Simulation summary

| Crystal | Space group | Theory | Shear modulus [GPa] | Modulus of elasticity [GPa] | Poisson ratio (ν) | Mass per unit volume [g/cm³] | Hydrostatic bulk modulus [GPa] | Universal anisotropy factor AU | expt. |
|---|---|---|---|---|---|---|---|---|---|
| Ca₂GaSbSe₅ | Cmc2₁, #36 | r2SCAN+rVV10 | 24.8 | 63.6 | 0.28 | 4.94 | 48.8 | 0.56 | - |
| α-cristobalite-type beryllium fluoride | - | DFT (r2SCAN) | 23.3 | 38.0 | -0.18 | 2.23 | 8.7 | 1.2 | BeF2 (amorphous): Poisson's ratio = 0.147 (298 K), density = 1.986 g/cm³ (298 K), bulk modulus = 19 GPa (adiabatic) |
| V₃Ru | Fm-3m, #225 | DFT (r2SCAN) | 91.9 | 245 | 0.33 | 8.03 | 241 | 0.68 | - |
| Zr₂ZnAl₂ | C2/m, #12 | DFT (r2SCAN) | 62.9 | 159 | 0.27 | 5.41 | 113 | 1.4 | - |
| CaBiVO5 | P-1 | DFT (r2SCAN) | 27.6 | 70.2 | 0.27 | 5.35 | 47.6 | 3.7 | - |
| C14H4S12 | P-1 | r2SCAN+rVV10 | 8.6 | 21.6 | 0.26 | 2.05 | 13.8 | 2.3 | - |
| BaTaF₇ | P2₁/m, #11 | DFT (r2SCAN) | 23.9 | 61.0 | 0.28 | 5.72 | 43.9 | 0.78 | - |
| RbBa₂P₅O₁₅ | Pc, #7 | DFT (r2SCAN) | 21.0 | 54.1 | 0.29 | 3.60 | 41.9 | 0.30 | - |
| Mg₃Pt₂In | Fd-3m, #227 | DFT (r2SCAN) | 33.1 | 88.8 | 0.34 | 8.46 | 93.7 | 0.49 | - |
| Ni₃AuGa₂ | P4/mmm, #123 | DFT (r2SCAN) | 46.4 | 128 | 0.38 | 11.3 | 179 | 5.2 | - |
| SbP₅ | Cm, #8 | r2SCAN+rVV10 | 16.9 | 41.0 | 0.21 | 3.29 | 12.5 | 8.6 | - |
| Y₄AuS₂ | Cmcm, #63 | DFT (r2SCAN) | 43.2 | 110 | 0.27 | 6.05 | 81.6 | 0.44 | - |